Simulation summary

low quartz (silica) / DFT (PBE) (remark: doubtful: it includes the strain energy of another functional's geometry) / ΔE (vs. Ima2 phase) 4.53 meV/atom
Ba2In2O5 in Pmm2 / DFT (PBEsol) / ΔE (vs. Ima2 phase) 56.32 meV/atom